Computed values

| Compound | Space group | System | Functional | Result |
|---|---|---|---|---|
| MgCd$_{3}$Te$_{4}$ | P-4m2 | - | PET-OMat-S (machine-learned potential) | Hill-averaged shear modulus G$_{H}$ 12.70 GPa; E$_{VRH}$ 33.96 GPa; elastic stiffness constant C$_{11}$ 55.92 GPa; elastic stiffness constant C$_{12}$ 19.38 GPa; elastic stiffness constant C$_{13}$ 29.43 GPa; elastic stiffness constant C$_{33}$ 44.01 GPa |
| AgZnGaS$_{3}$ | Cm | (001) biaxial strain, ε = -1% | mBJ | conduction-band effective mass 0.28 m_0 |